First-principles data

LiZnPO4 in Pna21 / TASK / calculated band gap 6.6 eV
AgMgGaTe3 in C2221 / DFT-HSE06 / calculated band gap 1.7 eV
Rh₂FeSe₄ in C2/m / DFT-HSE06 / calculated band gap 0.6 eV
GaSbO₃ in P2₁/c / DFT-HSE06 / calculated band gap 3.2 eV
LaSeI in Pmmn / DFT-HSE06 / calculated band gap 3.5 eV
Lu₂BaTe₄ in Pnma / DD-r2SCANH with spin-orbit coupling / calculated band gap 1.5 eV
defect chalcopyrite mercury thiogallate / r2SCANh / calculated band gap 2.7 eV [expt.: band gap 2.84 eV (single crystal, photoelectric measurements)]
VCdAgO₄ in Pnma / r2SCAN+rVV10 / calculated band gap 2.3 eV